Computed values

## Ge(100)-2×1 with the dangling bond of every dimer atom saturated by one Br, etch step (*Ge)2GeBr2 + H2O(g) → (*Ge)GeBr2(OH) + *GeH (H2O breaking the Ge-Ge back bond; once the site has reacted with 1 Br2), 1.28 nm² cell
r2SCAN+rVV10 results
remark: includes the strain of a crowded layer; one ligand starts as a bridge to another atom; other bonds change too
equilibrium length of the product's new Ge-O bond: 1.79 angstrom
equilibrium length of the product's new Ge-H bond: 1.53 angstrom